* D022 Al3V: HISS DOS near E_F (about ±0.4 eV) 0.189 states/eV per atom
* In3N2P (Cc), neutral point defect N_P, 36-atom cell, chemical potentials of the pure elements: r2SCAN+D3(BJ) formation energy 0.52 eV
* Ga2SiO (Fdd2): GAM theoretical band gap 0.00 eV
* ordered Mg0.4Zn0.6S(100) (I-4m2), t_film = 7.7 Å: HSE06 E_vac − E_CBM 3.12 eV
* Hf2TeSe7 (Pm): r2SCAN DOS near E_F (about ±0.4 eV) 0.123 states/eV per atom, Voigt–Reuss–Hill shear modulus 31.62 GPa, aggregate Young's modulus Y (VRH) 75.84 GPa, mixing energy relative to HfTe4 and HfSe4 in the P4/mcc structure 2.440 meV/atom, Poisson's ratio (Voigt–Reuss–Hill average) 0.199, longitudinal wave velocity of the polycrystalline aggregate 3.548 km s⁻¹
* Ni3PtCo2Fe2 (Pmm2), neutral point defect v_Fe (next to 2 Co, 6 Ni and 4 Pt), 32 atoms per supercell: PBEsol DOS near E_F (about ±0.4 eV) 0.948 states/eV per atom, electron spin polarization in an energy window around E_F -40.25 %, total magnetic moment per cell 41.41 Bohr magnetons, max. atomic spin moment m_s 2.910 Bohr magnetons
* Ni3Cu (P4/mmm), (110) surface, 8.7 Å film: vdW-DF-cx (remark: doubtful: it includes the strain energy of another functional's geometry) surface energy per unit area 2.82 J/m^2
* La2AgIr3Ge4 (C222): PBEsol DOS near E_F (about ±0.4 eV) 0.596 states/eV per atom
* La6AlTe2 (P-62m): PET-MAD-S 1.6 (machine-learned potential) bulk modulus 42 GPa
* CuBa2Si2O7 (P-42_1m): HSE06 formation energy -2.70 eV/atom
* Pb2Sn2SSe3 (P4mm), (110) surface, 6.0 Å film: LDA VBM depth below vacuum 4.43 eV
* Ga3Sr2(100) (Fdd2), t_film = 7.8 Å: SG4 E_vac − E_F 2.46 eV
* CuGaSiSe4 (I-4), neutral Si vacancy, 35-atom cell, from the pure elements: r2SCAN+D3(BJ)-ATM formation energy 2.79 eV
* Si5CGe4 (I-4): PET-MAD-S 1.6 (machine-learned potential) single-crystal elastic constant C44 80.80 GPa, Poisson's ratio (Voigt–Reuss–Hill average) 0.223, Vickers hardness (empirical model) 9.873 GPa, longitudinal wave velocity of the polycrystalline aggregate 6.784 km s⁻¹, polycrystalline shear wave velocity 4.051 km s⁻¹, elastic Debye temperature θ_D 505.1 K
* ordered Zr0.25Ti0.75Te2, point defect Bi_Te (next to 3 Ti) in a sheet, 1/24 substitution: r2SCAN lattice parameter along the a axis 7.717 Å, geometric thickness (center to center of the outermost atoms) 3.588 Å, average nearest-neighbor distance at the 3-coordinate dopant site 2.893 Å, relative change in area per atom 0.374 %
* TaBiO4 (Pnc2), neutral point defect Bi_Ta, 24-atom cell, chemical potentials of the pure elements: SevenNet-0+D3(BJ) (machine-learned potential) formation energy 7.12 eV